{"compound": "triclinic C14H16CoN6O4S2", "space_group": "P-1, #2", "method": "r²SCAN+rVV10", "onset of opposite-spin states below the top of the valence band [eV]": 0.42, "width of the fully spin-polarized energy window above the CBM [eV]": 0.51}
{"compound": "monoclinic Y6SbTe3S2", "space_group": "C2/m, #12", "method": "r²SCAN+rVV10", "ΔH_f [eV atom⁻¹]": -1.78}
{"compound": "orthorhombic AuZn2", "space_group": "Cmcm, #63", "method": "r²SCAN", "Im ε_inter at ħω = 0.5 eV": 28, "Im ε_inter at ħω = 0.75 eV": 22, "Im ε_inter at ħω = 1 eV": 25, "Im ε_inter at ħω = 1.25 eV": 31, "Im ε_inter at ħω = 1.5 eV": 19, "Im ε_inter at ħω = 2 eV": 17}
{"compound": "tetragonal Ba2Pd3PtIn4", "space_group": "P-4m2, #115", "method": "r²SCAN", "450 nm reflectance [%]": 42, "550 nm reflectance [%]": 67, "633 nm reflectance [%]": 67, "650 nm reflectance [%]": 67}
{"compound": "monoclinic Rb2AuF6", "space_group": "C2/m, #12", "method": "r²SCAN", "T_N [K]": 2.9, "magnetic transition temperature (MFA) [K]": 6.2, "Curie–Weiss θ [K]": -7.1, "magnon bandwidth W [meV]": 3.5, "largest spin-wave velocity [km s⁻¹]": 2.8, "lowest magnon velocity [km s⁻¹]": 0.17}
{"compound": "SrRh2GeSi", "space_group": "P4/nmm", "method": "r²SCAN", "Im ε_inter at ħω = 3 eV": 8.6, "Im ε_inter at ħω = 5 eV": 5.5}
{"compound": "cubic MnCoRuGa", "space_group": "F-43m, #216", "method": "r²SCAN", "450 nm reflectance [%]": 53, "550 nm reflectance [%]": 53, "633 nm reflectance [%]": 55, "650 nm reflectance [%]": 54}
{"compound": "tetragonal La2MgIr3Sb4", "space_group": "P-4m2, #115", "method": "r²SCAN", "mean La Bader volume [Å3]": 22.9, "mean Mg Bader volume [Å3]": 6.2, "mean Ir Bader volume [Å3]": 25.6, "mean Sb Bader volume [Å3]": 24.6}
{"compound": "RbBi2Cl7", "space_group": "Cmmm", "method": "r²SCAN", "r2SCAN gap without SOC [eV]": 2.23}
{"compound": "cubic CoIrGaAl", "space_group": "F-43m, #216", "method": "r²SCAN", "Im ε_inter at ħω = 0.5 eV": 33, "Im ε_inter at ħω = 0.75 eV": 21, "Im ε_inter at ħω = 1 eV": 20, "Im ε_inter at ħω = 1.25 eV": 19, "Im ε_inter at ħω = 1.5 eV": 23, "Im ε_inter at ħω = 2 eV": 19}
{"compound": "Ti2MoGa", "space_group": "P4/mmm", "method": "r²SCAN", "gallium electric field gradient (EFG) asymmetry parameter": 0.00, "magnitude of e²qQ/h at the Ga site [MHz]": 21.1, "highest-frequency Ga NQR line [MHz]": 10.6}
{"compound": "orthorhombic Sr3SiCl2", "space_group": "Immm, #71", "method": "HSE", "calculated lowest direct bandgap [eV]": 0.55, "calculated band gap with SOC [eV]": 0.41, "calculated smallest direct gap including spin–orbit coupling (SOC) [eV]": 0.55}
{"compound": "triclinic Cu2AuF6", "space_group": "P-1, #2", "method": "r²SCAN", "G-modulus [GPa]": 7.0, "Young's modulus [GPa]": 19.5, "Poisson's ratio σ": 0.39, "crystallographic density D_x [g cm⁻³]": 5.99, "B [GPa]": 24.4, "A^U": 16}
{"compound": "monoclinic C14H10O4S2", "space_group": "C2/c, #15", "method": "r²SCAN+rVV10", "energy spacing of the two uppermost valence bands [eV]": 0.00}
{"compound": "rhombohedral Ba2CaGa2", "space_group": "R-3m, #166", "method": "r²SCAN", "zz component of the Ba electric-field-gradient tensor in its principal axis system [×10²¹ V/m²]": -0.19, "barium electric field gradient (EFG) asymmetry parameter": 0.00, "magnitude of e²qQ/h at the Ba site [MHz]": 1.06, "highest-frequency Ba NQR line [MHz]": 0.529, "zz component of the Ca electric-field-gradient tensor in its principal axis system [×10²¹ V/m²]": 0.40, "calcium electric field gradient (EFG) asymmetry parameter": 0.00}
{"compound": "orthorhombic SrYCuTe2Se", "space_group": "Cmcm, #63", "method": "r²SCAN+rVV10", "n-type DOS effective mass [m0]": 0.55, "effective DOS N_c (T = 300 K) [cm⁻³]": 1e+19, "CB1–CB2 separation [eV]": 0.41, "hole effective mass m_h* [m0]": 0.60, "hole density-of-states effective mass [m0]": 0.81, "N_v at 300 K [cm⁻³]": 1.8e+19}
{"compound": "Nd4Sb3", "space_group": "I-43d", "method": "r²SCAN+rVV10", "zz component of the Sb electric-field-gradient tensor in its principal axis system [×10²¹ V/m²]": 8.03, "antimony electric field gradient (EFG) asymmetry parameter": 0.00, "magnitude of e²qQ/h at the Sb site [MHz]": 105, "highest-frequency Sb NQR line [MHz]": 31.6}
{"compound": "monoclinic Ti2Nb6Ru", "space_group": "C2/m, #12", "method": "r²SCAN", "magnitude of e²qQ/h at the Ru site [MHz]": 65.9, "highest-frequency Ru NQR line [MHz]": 18.2}
{"compound": "C22H24CuN6O10", "space_group": "P-1", "method": "r²SCAN+rVV10", "C11 [GPa]": 32.0, "C12 [GPa]": 18.6, "C13 [GPa]": 15.8, "C22 [GPa]": 33.9, "C23 [GPa]": 12.0, "C33 [GPa]": 22.2}
{"compound": "tau4-FeAl3Si2", "space_group": "Pbcn, #60", "method": "r²SCAN", "shortest Fe–Al distance [Å]": 2.35, "shortest Fe–Si distance [Å]": 2.42}
{"compound": "Rh4Sn3Bi", "space_group": "Pm", "method": "r²SCAN", "ρλ product along the least favorable axis [×10⁻¹⁶ Ω m²]": 38.4}
{"compound": "orthorhombic KZnPuSe3", "space_group": "Cmcm, #63", "method": "r²SCAN+rVV10", "J_s [T]": 0.35}
{"compound": "NaZnSb", "space_group": "P4/nmm", "method": "r²SCAN", "Im ε_inter at ħω = 3 eV": 15, "Im ε_inter at ħω = 5 eV": 10}
{"compound": "ScNiSn2", "space_group": "Cmcm", "method": "r²SCAN", "shortest Ni–Sn distance [Å]": 2.39, "shortest Sc–Ni distance [Å]": 3.18}